crystal  case  functional  remark  arithmetic mean of the H-N ICOHP over added H atoms bonded to 1 N [eV]  average H–N ICOBI of added H atoms coordinated to 1 N
a rearranged form of amorphous Si3N4 with NH2 and NH, after adsorbing 3.4 HCl per nm²  1.16 nm² cell  r²SCAN+rVV10  a rebuilt layer, which a real surface needn't reach; from a provisional projection; one patch of a glass that a learned potential made  -8.80  0.81
AlN(10-10), with one OH on each top Al and one H on each top N, after adsorbing 8.6 HF per nm²  0.93 nm² cell  r²SCAN+rVV10  a rebuilt layer, which a real surface needn't reach; from a provisional projection; the starting surface has a lower form  -9.06  0.87